## Cu2MgSiSe4 (space group Pmn21)
r2SCAN results
field gradient Vzz (Cu): -1.49 ×10²¹ V/m²
field gradient's asymmetry (Cu): 0.93
quadrupole coupling size (Cu): 7.93 MHz
highest NQR line (Cu): 4.50 MHz
field gradient Vzz (Mg): 0.43 ×10²¹ V/m²
field gradient's asymmetry (Mg): 0.07

## BaInGeF (space group P4/nmm)
r2SCAN+rVV10 results
colour CIELAB (L*): 76
colour CIELAB (a*): -3
colour CIELAB (b*): 5
colour CIELAB (C*): 6